Calculated properties

PET-OMAD-S (machine-learned potential) gives HfRu6Ta (P4/mmm) an E_form of -0.19 eV atom⁻¹.
BEEF-vdW predicts that CuIrLi4 (I422) has an E_form of -0.07 eV atom⁻¹.
When unstrained SZn (zincblende, F-43m) is measured, the band gap is 3.54 eV (300 K, direct). DD-PBE0 gives zinc-blende SZn (F-43m) (+2% biaxial (110) strain at constant perpendicular cell length) a calculated band gap of 3.13 eV.
HSE12s gives CLa2Se (P6_3/mmc) a calculated lowest direct band-gap energy E_dir of 0.460 eV and a hole effective mass (harmonic mean over directions) of 0.424 m0.
B1WC gives Sc5AgSe8 (F-43m) a calculated band gap of 2.12 eV.
SevenNet-l3i5+D3(BJ) (machine-learned potential) gives Na2TlPO4 (I-42m) a shear modulus (VRH average) of 17.51 GPa, an E_VRH of 47.37 GPa, an elastic constant C11 of 101.3 GPa, an elastic constant C12 of 38.07 GPa, an elastic constant C13 of 41.83 GPa and an elastic constant C33 of 56.12 GPa.
PET-OMat-S (machine-learned potential) gives BCaCu (P-6m2) (remark: without LO-TO splitting) a top zone-centre optical mode of 405 1/cm.
HSE06 gives Cu2SnZr (Fm-3m) an elastic constant C44 of 47.54 GPa, a Poisson's ratio (Hill) of 0.369, a polycrystalline longitudinal sound velocity of 4.485 km s⁻¹, a transverse sound velocity v_t of the polycrystalline aggregate of 2.046 km s⁻¹ and a Debye temperature from elastic constants of 269.4 K.
HSE06 gives K2NaZnF6 (Fm-3m) a mean atomic volume of 14.6 A^3/atom.
r2SCAN+rVV10 gives CdMg2Ni3Zn2 (Immm) an E_form of -0.09 eV atom⁻¹.
HSE06 gives Sr2ZnO3 (Pnma) an E_form of -2.34 eV atom⁻¹.
r2SCAN gives HgSe2Zn (Cm) a calculated band gap of 0.36 eV.
TM predicts that HfN3VW (Imm2) (remark: doubtful: it relaxed to a cell whose proportions differ from the given one's by over 8%) has an E_form of -0.95 eV atom⁻¹.
OFR2 gives AlBiO3 (P4mm) a mean atomic volume of 11.7 A^3/atom.
r2SCAN predicts that Cu3Au-type NiPt3 has a lowest zone-centre optic mode frequency (negative when imaginary) of 119.3 1/cm.
v2-sregTM predicts that ReVZr2 (R-3m) has a magnetic moment per atom of 0.00 μ_B/atom.